Computed values

| Crystal | Space group | System | Functional | Remark | Result |
|---|---|---|---|---|---|
| CuZr2Se4 | Fd-3m | - | PBEsol, quasi-harmonic to first order | - | αL (directional mean, 300 K, PBEsol) 8.6 ×10⁻⁶ K⁻¹; linear thermal expansivity α averaged from 300 K to 1000 K using the PBEsol functional 9.2 ×10⁻⁶ K⁻¹; average Grüneisen parameter at 300 K (PBEsol) 1.21; PBEsol thermal pressure coefficient at 300 K 2.15 MPa/K |
| LiBiTe2 | Cm | - | r²SCAN+D4 | - | formation energy from the elements -0.56 eV atom⁻¹ |
| BiAlTe | P3m1 | - | r²SCAN+D4 | - | formation energy from the elements -0.25 eV atom⁻¹ |
| Zr3AuH2 | P42/mmc | - | r2SCAN | - | D_calc 8.72 g cm⁻³; E_compound − E_competing phases 75 meV/atom; E_coh 4.66 eV atom⁻¹; Fermi-level density of states 0.49 per eV per atom |
| Hg2AuNbF6 | P-31m | - | r²SCAN, from the optical spectrum | - | ωp,intra 5.25 eV |
| Na2BeI4 | Pnma | - | r2SCAN | - | formation energy from the elements -1.13 eV atom⁻¹ |
| Ca2SnCl6 | P-31m | - | r²SCAN+rVV10 | - | D_calc 2.70 g cm⁻³; E_compound − E_competing phases 40 meV/atom; E_coh 3.99 eV atom⁻¹ |
| Pt2HfAl | P63/mmc | - | phonons alone in PBEsol, at 300 K | - | electronic mean free path ℓ at T = 300 K 8.2 nm |
| Ni5Be3Si4 | R-3m | - | r2SCAN | - | phonon-limited resistivity at 300 K along the most conductive direction (r2SCAN) 8.68 μΩ·cm; maximum-to-minimum directional resistivity ratio from the r²SCAN functional 1.13; ρph(77 K) from Ziman's formula with r2SCAN 0.72 μΩ·cm; phonon-limited TCR at 300 K 0.43 % per K; Drude mean free time of electrons at 300 K from the r2SCAN functional 19.8 fs; intraband plasma energy at the r2SCAN level 5.23 eV |
| NbFeSb | F-43m | - | PBE | - | formation energy from the elements -0.34 eV atom⁻¹ |
| LiNiAlSi | F-43m | - | r2SCAN | - | phonon-limited resistivity at 300 K along the most conductive direction (r2SCAN) 14.62 μΩ·cm; maximum-to-minimum directional resistivity ratio from the r²SCAN functional 1; ρph(77 K) from Ziman's formula with r2SCAN 1.89 μΩ·cm; r2SCAN phonon-limited TCR at 300 K 0.385 % per K; Drude mean free time of electrons at 300 K from the r2SCAN functional 19.8 fs; intraband plasma energy at the r2SCAN level 4.11 eV |
| YCo2B2N | I4/mmm | - | r2SCAN | - | mean atomic volume 10.2 A^3/atom |
| Li2Ti2O5 | Ccc2 | - | r2SCAN | - | relative coherence contribution to the lattice thermal conductivity at 300 K (BTE, r2SCAN) 9 %; ratio of largest to smallest principal lattice thermal conductivity at 300 K from the phonon Boltzmann equation at the r²SCAN level 1.35; lattice contribution to the thermal conductivity along the least conducting axis at 300 K, calculated by solving the BTE with the r²SCAN functional 4.55 W m⁻¹ K⁻¹; mean phonon Γ/ω at 300 K (r2SCAN BTE) 2.3 %; lattice thermal conductivity along the most conductive direction at 300 K (BTE, r2SCAN) 6.14 W m⁻¹ K⁻¹; κ-weighted median phonon MFP (r2SCAN, BTE, 300 K) 37.1 nm |
| CsTlO | C2/m | - | G₀W₀@r²SCAN (with r²SCAN's spin-orbit coupling added) | - | calculated direct bandgap Eg,dir (G0W0 with SOC) 3.03 eV; smallest vertical gap minus band gap by single-shot GW including spin-orbit effects 0.30 eV |
| Cs2AgYF6 | Fm-3m | - | HSE06 | without LO-TO splitting | top zone-centre optical mode 483 1/cm |
| BeSi2As2 | I-4m2 | - | PBEsol | - | PBEsol (∂P/∂T)_V at 300 K 0.98 MPa/K; absolute value of the mean linear thermal expansion coefficient at 300 K (PBEsol) 3.9 ×10⁻⁶ K⁻¹ |
| CsGeIBr2 | Cmcm | - | r²SCAN+rVV10 | - | largest principal effective mass of holes 0.22 m_0; VB1–VB2 splitting at the VBM 1.18 eV; minimum energy separation to the next conduction band for states near the CBM 0.37 eV; closest approach in energy of the top valence band to the next lower band around the VBM 1.11 eV; energy of the lowest opposite-spin conduction state above the conduction band minimum 0.00 eV; absolute VBM offset between spin channels 0.00 eV |
| LiBeAlF6 | P1 | - | HSE06 | - | calculated minimum vertical gap between the valence and conduction bands 9.67 eV |
| ZnPt(CN)4 | Pccm | - | r2SCAN | - | calculated band gap Eg 4.20 eV |
| MnPtAl2 | I4/mmm | - | r2SCAN | - | D_calc 8.97 g cm⁻³; E_coh 4.72 eV atom⁻¹; Fermi-level density of states 0.558 per eV per atom |
| Ta2Be2Ge | P4/mbm | NM calculation | r2SCAN | - | mean atomic volume 12.9 A^3/atom |
| Ca2Mg3Ag | P63/mmc | - | r²SCAN, from the optical spectrum | - | ωp,intra 4.51 eV |
| CeFeSi2 | P21/m | - | r2SCAN | - | formation energy from the elements -0.59 eV atom⁻¹ |
| MoTc3Al2B4 | Pmm2 | - | r2SCAN | - | magnetization M 0.00 μB per atom |
| Li2PdH4 | I4/mmm | - | r²SCAN+rVV10 | - | magnetization M 0.00 μB per atom |
| RbNbO3 | R3m | - | DD-r²SCANH with spin-orbit coupling | - | calculated band gap Eg 4.72 eV |
| Zr5SiBi3 | P63/mcm | - | r²SCAN+rVV10 | - | D_calc 9.37 g cm⁻³; E_compound − E_competing phases -5 meV/atom; E_coh 5.35 eV atom⁻¹; Fermi-level density of states 0.45 per eV per atom |
| LiInS2 | Pmc21 | - | Pollmann-Büttner model on PBEsol, with the ions' screening | - | direct exciton binding energy including phonon screening 0.0543 eV; direct exciton radius including ionic screening 16.5 Å |
| NaMgPb | P-62m | - | r2SCAN | - | formation energy from the elements -0.22 eV atom⁻¹ |
| KAsH2 | Imm2 | - | r2SCAN | - | calculated band gap Eg 2.11 eV |
| LiCu3S2 | R3m | - | HSE06 | - | calculated minimum vertical gap between the valence and conduction bands 0.95 eV; D_calc 5.00 g cm⁻³ |
| Sr2H3Br | P-3m1 | - | r2SCAN | - | D_calc 3.95 g cm⁻³; E_compound − E_competing phases 5 meV/atom; E_coh 3.12 eV atom⁻¹ |